Simulation summary

Calculations on gaseous InMe3(thf)⁻ (doublet, in loosely held pieces, anion of: trimethyl(tetrahydrofuran)indium) with ωB97X-D3(BJ) (remark: the ion is at best metastable) yield a ZPE of 6.072 eV.
Calculations on the gas-phase dissociative electron attachment e⁻ + FeCpH(CO) → FeCp(CO)⁻ + H with PBE0-D3(BJ)//ωB97X-D3(BJ) (remark: not checked against measurements) yield a thermochemical threshold at 0 K of 1.53 eV.
Calculations on gaseous Al(PH3)⁺ (singlet, cation of: (phosphine)aluminium) with ωB97X-D3(BJ) yield a ZPE of 0.714 eV, a lowest harmonic vibrational frequency of 222 cm^-1 and a maximum harmonic vibrational wavenumber of 2533 cm^-1.
With transition-state theory on r2SCAN+rVV10, we obtain for a single Ir adatom at an A step (with a square microfacet), with Si in every second site of its edge, of Ir(111) (remark: this method missed its lab check on barriers; the added element's arrangement is assumed; the prefactor is assumed, and may be tenfold off; only a scale, as the barrier is under 3 kT) a step-down rate per path via exchange with a step-edge atom at 25 °C of 3.6e+11 s⁻¹, a step-down rate per path via exchange with a step-edge atom at 100 °C of 5.6e+11 s⁻¹, a step-down rate per path via exchange with a step-edge atom at 250 °C of 9.1e+11 s⁻¹ and a step-down rate per path via exchange with a step-edge atom at 400 °C of 1.2e+12 s⁻¹.
With LAK on r2SCAN geometries, we obtain for a Ga atom (neighbours O at 1.82, 1.86 and 1.90 Å; nearest metal Ga at 2.94 Å; 4.78 Å from the defect) with the most spin in its sphere at an O vacancy holding one H (charge 0; as H on metal; the missing O was bonded to 3 Ga; nearest metals Ga at 1.8 Å, Ga at 1.8 Å, Ga at 1.9 Å, Ga at 3.1 Å and Ga at 3.7 Å) in amorphous Ga2O3 (a-Ga2O3) (remark: a learned potential made the glass; this form is never the stable one in HSE06) a l = 0 component of the spin population in the atom's PAW augmentation sphere of 0.128 electrons, a p component of the local spin magnetization in the PAW sphere of 0.118 electrons and a d-orbital spin population in the atom's PAW sphere of 0.007 electrons.
Calculations on the dissociative (e,2e) ionization of gas-phase Sc(NCO)3 to NCO⁺ and neutral Sc(NCO)2 with B2GP-PLYP-D3(BJ)//ωB97X-D3(BJ) (remark: not checked against measurements) yield a thermochemical threshold at 0 K of 17.13 eV.
With rev-vdW-DF2//r2SCAN+rVV10, we obtain for the reaction H* + H* → H2(g) (recombinative desorption) at neighbouring atoms of two dimers in one row (Si-H and Si-H) on otherwise clean Si(001)-2×1, with one Ga atom as the first atom's partner in its dimer (2.36 nm² cell) (remark: not checked against measurements; a bare dimer is flat rather than buckled in some state; includes a rearrangement after desorption) an energy of desorption of the gaseous product of -0.16 eV.
With r2SCAN, we obtain for an interstitial W atom (W_i) in 4H-SiC [P63mc] (4H phase, in the 0 charge state) a net atomic charge from Bader analysis for one Si atom 4.0 Å from the center of the defect of 2.79 e.
Calculations on the etch step (*Si)2(*SiI)SiI + I2(g) → (*Si)2SiI2 + *SiI2 (I2 breaking the Si-Si dimer bond) on dimer-reconstructed Si(100)-(2×1) surface with each dimer atom capped by one I (surface area of 1.18 nm² per cell) with HSE06-D3(BJ)//r2SCAN+rVV10 (remark: r2SCAN+rVV10 missed its lab check on barriers; a ligand bridges two atoms, which the equation doesn't show; a lower path may exist; includes the strain of a crowded layer; other bonds change too) yield a reverse activation barrier, Ea,rev of 0.76 eV.
With r2SCAN+rVV10, we obtain for the enol form of acetylacetone adsorbed on the clean In0.5Ga0.5As(110) surface (adsorbed without dissociation, 0.69/nm²) (remark: the alloy is an ordered stand-in) an E_def(surface) of 0.13 eV, a distortion energy of the adsorbate, E_dist,ads of 0.06 eV, an adsorbate-surface interaction energy E_int at the adsorbed geometry of -1.28 eV and a nonlocal dispersion contribution to the adsorption energy of -0.38 eV.
With RPBE-D3//r2SCAN+rVV10, we obtain for SiF4 on mono-Cl-terminated Ge(100)-(2×1), both dimer atoms carrying one Cl each (adsorbed without dissociation, 0.78/nm²) (remark: not checked against measurements) a binding energy to the surface (negative if bound) of -0.07 eV.
With r2SCAN+rVV10//rev-vdW-DF2, we obtain for Ru(EtCp)2 adsorbed on Ru(10-15) (remark: the same calculation in rev-vdW-DF2 missed its lab check on binding energies) a Gibbs free energy change on adsorption (harmonic) at 200 °C and 10 Pa of -2.50 eV, a Gibbs free energy change on adsorption (harmonic) at 300 °C and 10 Pa of -2.22 eV and a Gibbs free energy change on adsorption (harmonic) at 400 °C and 10 Pa of -1.95 eV.
Calculations on H trapped at a vacancy of N in HfN [Fm-3m] (H next to 6 Hf) with PBEsol on rescaled r2SCAN geometries (remark: not checked against measurements) yield an interstitial H–vacancy binding energy without zero-point correction (positive = attractive) of 1.77 eV and a H–vacancy binding energy (relative to interstitial H, positive for attraction, with r2SCAN ZPE correction) of 1.91 eV.
Calculations on the gas-phase reaction Si(NEt2)4 → Si(NHEt)(NEt2)3 + C2H4 with transition-state theory on ωB97M(2)//PBE0-D3(BJ) (remark: not checked against measurements) yield a log10 of the high-pressure-limit rate constant in s⁻¹ at 200 °C of -18.4, a log10 of the high-pressure-limit rate constant in s⁻¹ at 300 °C of -12.7 and a log10 of the high-pressure-limit rate constant in s⁻¹ at 400 °C of -8.8.
Calculations on the gas-phase ion-pair formation e⁻ + ZnMe(OH) → ZnMe⁺ + OH⁻ + e⁻ with B2GP-PLYP-D3(BJ)//ωB97X-D3(BJ) (remark: not checked against measurements) yield a thermochemical threshold at 0 K of 9.85 eV.
Calculations on the etch step (*Si)2(*SiH)GeH + HF(g) → (*Si)2GeHF + *SiH2 (HF breaking the Ge-Si dimer bond) on Si0.5Ge0.5(100)-(2×1) with one H per dimer atom (site with one Ge atom initially bonded to one H (1.54 Å) and three Si (2.40, 2.41, 2.44 Å), 1.22 nm² surface cell) with r2SCAN+rVV10 (remark: one random arrangement of the alloy) yield a change in zero-point energy from the adsorbed state to the transition state of -0.07 eV, a zero-point correction to the apparent activation barrier, measured from the separated reactants of -0.02 eV, a zero-point vibrational energy correction to the adsorption energy before reaction of 0.04 eV and a zero-point correction to ΔEr, infinitely separated reactants to product of 0.02 eV.
Calculations on polar orthorhombic (Pca21) HfO2 with Ba on 3.12% of the cation sites and compensating vacancies on 1.56% of the O sites ((111) film at -1% biaxial strain, one quasi-random Hf31BaO63 cell, single domain, axis 1 the long one and 3 along the polarization as counted from fluorite) with r2SCAN (remark: not checked against measurements) yield a stiffness tensor element c44 of 95 GPa, a stiffness tensor element c55 of 91 GPa and a stiffness tensor element c66 of 128 GPa.
With ωB97X-D3(BJ), we obtain for gaseous Nb(OH)2⁻ (triplet, anion of: dihydroxoniobium) a distance from central Nb to ligand O of 1.921 angstrom and an angle O-Nb-O of 179 °.
Calculations on the reaction Zr-O + HCl → Zr-Cl + H-O of one molecule with one Zr-O bond in non-crystalline ZrO2 (before the molecule arrives at one representative 2.02 Å Zr–O bond, attacked Zr coordinated by 7 O, leaving O by 3 Zr at 107° and 145° to that bond) with r2SCAN+rVV10 (remark: a learned potential made the glass) yield a net atomic charge on the attacked Zr (Bader) of 2.66 e and a leaving O Bader charge of -1.30 e.
With HSE06, we obtain for B on Ti's site in cubic SrTiO3 [Pm-3m] (remark: the host's gap is unsure; not checked against measurements) an ε(3+/−) − Ev of 1.01 eV and an Ec − ε(3+/−) of 2.32 eV.
With r2SCAN+rVV10 with HSE06 band edges, we obtain for Pb at the Ge position (Pb_Ge) in rhombohedral GeTe (dopant-favourable growth limit, (Δμ_Pb, Δμ_Ge) = (-0.89, 0) eV with respect to the elements) (remark: not checked against measurements) an energy of formation for net charge 0 with the electron chemical potential at the VBM of 0.34 eV and a formation energy (EF = Eg/2) of 0.34 eV.
With scalar-relativistic r2SCAN, we obtain for a two-atom system of uncharged Mg and Mo in free space (lowest-energy spin-unrestricted solution found) a ⟨S²⟩ at 1.1 Å of 2.04, a ⟨S²⟩ at 1.2 Å of 2.13, a ⟨S²⟩ at 1.3 Å of 2.17, a ⟨S²⟩ at 1.4 Å of 2.23, a ⟨S²⟩ at 1.5 Å of 2.29 and a ⟨S²⟩ at 1.6 Å of 6.19.
Calculations on H3O⁺-mediated hydrolytic rupture of the Ge–N bond of the oxidized germanium nitride surface model Ge(OH)3-NH2 in aqueous acid (3 additional explicit water molecules, 1 M etchant, associative mechanism) with ωB97M-V/SMD//B3LYP-D4 (remark: this method missed its lab check) yield an electronic energy of the post-reaction complex with respect to the separated reactants of -123.8 kJ/mol.
Calculations on the reaction Si(CH3)(OCH(CH2N(CH3)2)(CH3))* → SiOCH(CH2N(CH3)2)(CH3)* + CH3* on Cu(111) with RPBE//rev-vdW-DF2 (remark: not checked against measurements) yield a ΔE of reaction with adsorbates at infinite separation of 1.07 eV.
With ωB97X-D3(BJ), we obtain for gaseous ZrCl(OMe)3⁻ (doublet, anion of: chlorotrimethoxozirconium) (remark: the ion is at best metastable) a zirconium–chlorine distance of 2.533 angstrom, a distance from central Zr to ligand O of 1.997 angstrom, a smallest angle between Zr–Cl and Zr–O bonds at the same Zr atom of 88 °, a widest angle at zirconium between Zr–Cl and Zr–O bonds of 154 °, a narrowest O–Zr–O angle of 95 ° and a largest O–Zr–O bond angle of 153 °.
Calculations on cyclo-CCHCHCHCHCH_ads at the Mo(111) surface with optB88-vdW//rev-vdW-DF2 (remark: the same calculation in rev-vdW-DF2 missed its lab check) yield an energy of formation from CH4(g) and H2(g) of 5.19 eV.
With optB86b-vdW on r2SCAN geometries, we obtain for Ag solute in W [Im-3m] (remark: the same calculation in r2SCAN missed its lab check on differences between solutes) an equilibrium activation energy for diffusion by the vacancy mechanism, relative to its most stable site of 4.48 eV.
With r2SCAN+rVV10, we obtain for Et2O adsorbed on hydroxylated α-Al2O3(0001), with 15.3 bridging OH per nm² (adsorbed without dissociation, 0.73/nm²) an O-H(surf)···O hydrogen bond length (shortest, H···O) of 1.94 angstrom, a largest change in C–O bond distance upon adsorption of 0.019 angstrom and a largest change in C–H bond distance upon adsorption of -0.011 angstrom.
Calculations on the gas-phase dissociative electron attachment e⁻ + SbH2(NEtMe) → SbH2 + NEtMe⁻ with ωB97M-V//ωB97X-D3(BJ) (remark: not checked against measurements) yield a thermochemical threshold at 0 K of 1.41 eV.
With r2SCAN on r2SCAN+rVV10 geometries, we obtain for a C atom (in C4H8O; bonded to 3 H and C) of reacted butanal (inserted into a surface Si-N bond) on amorphous Si3N4 (NH2: 4.3 nm⁻², NH: 4.3 nm⁻²) (areal coverage of 0.86 per square nanometer) (remark: one small patch, and a learned potential made the glass; the surface is metastable, as it has a lower form; other products may be lower) a ground-state Bader charge of C of 0.10 e, a Bader charge on C in the core-hole state, including the charge of the hole of -1.12 e and an adsorbate's uptake of Bader electrons in response to core ionisation (overstates the charge transfer) of 0.12.
With r2SCAN on r2SCAN+rVV10 geometries, we obtain for a surface O atom (bonded to H and Si, and to Y of the adsorbate; donating an H bond to Cl; 0.1 Å above the adsorbate-free surface's top heavy atom) beside the adsorbed product of the step Y-O-H* + HfCl4 → Y-O-HfCl3* + HCl (earlier: YCp3 binds at O-H and loses Cp as CpH, then H2O replaces the grafted group's Cp with OH, releasing CpH (twice)) on SiO2(101) (α-cristobalite, single SiOH: 4.9 nm⁻²) (areal coverage of 0.61 per square nanometer) (remark: one OH had gained or lost an atom beforehand, which the equation doesn't show; the product may have lower forms) a ground-state Bader charge of O of -1.48 e and a Bader charge on O in the core-hole state, including the charge of the hole of -0.86 e.
With RPBE//rev-vdW-DF2, we obtain for the reaction C2H5(a) → C2H4(a) + H(a) on δ-Ni2Si(100), Ni termination, b < a < c axis convention a forward barrier Ea,fwd, referenced to the adsorbed reactant of 0.23 eV.